First-principles data

Calculations on IrZnIn2 [P63/mmc] with DFT (PBEsol) yield a C33 of 230.3 GPa, a C44 of 41.07 GPa, a Voigt-Reuss-Hill Poisson ratio ν_VRH of 0.348, a vL (polycrystal) of 4.099 km/s, an aggregate shear-wave velocity VS of 1.978 km/s and a Debye temperature from elastic wave velocities of 251.9 K.
Calculations on a V_Sc× center in trigonal ScTiSnN [P-3m1, no. 164] (32-atom supercell, referenced to the pure elements) with hybrid DFT (HSE06) (remark: doubtful: it includes the strain energy of another functional's geometry) yield an energy of formation of 3.33 eV.
Calculations on a Sn_As center (next to 4 Ga) in orthorhombic In3Ga5As8 [Fmm2, no. 42] (1/16 substitution) with DFT (r2SCAN) yield a length of lattice vector a of 8.278 angstrom, a unit cell dimension b of 8.229 angstrom, a unit-cell parameter c of 23.68 angstrom, a ⟨d⟩ from the doped site to its 4 NNs of 2.605 angstrom and a volume change per atom of 1.595 %.
Calculations on cubic Mn7FeAl8 [Fd-3m, no. 227] (pair in the far arrangement) with HSE12s (remark: doubtful: it includes the strain energy of another functional's geometry) yield a pair association energy (negative favors association) of -0.014 eV.